Computed values

HSE06 gives Si on Ga's site with added H near the interface of Si3N4 on the polar faces of GaN (3.3 Å deep in GaN, interface 1, Ga-face (0001) GaN/Si3N4) (remark: one site in one model; the passivant doesn't stay bonded at the defect; not checked against measurements) a H binding energy E_b (free-atom reference, E_F at the GaN VBM, positive = bound) of 3.34 eV and an energy cost of removing the bound H as a free atom with E_F at mid-gap of GaN of 1.74 eV. HSE06 predicts that a Ge dangling bond (backed by three O) with added H near the interface of GeO2 on Ge(111) (5.9 Å into the amorphous GeO2 from interface 2) (remark: one site in one model; its depth differs with its charge; a lower structure may be missing; not checked against measurements) has a binding energy E_b with respect to a free H atom (E_F at the Ge VBM, E_b > 0 if bound) of 3.19 eV and a binding energy relative to an isolated H atom with the Fermi level at Ge midgap (positive = bound) of 3.53 eV.